When Y₃Si₅ [Fdd2] is calculated with r²SCAN, the highest phonon energy is 51 meV.
We ran r²SCAN on C15 LaPt₂ [Fd-3m] and found that its highest phonon energy is 24 meV.
When YNi₆Si₄ [P-6m2] is calculated with r²SCAN, the highest phonon energy is 52 meV.
When TaB [Cmcm] is calculated with PBEsol + SOC, the highest phonon energy is 84 meV.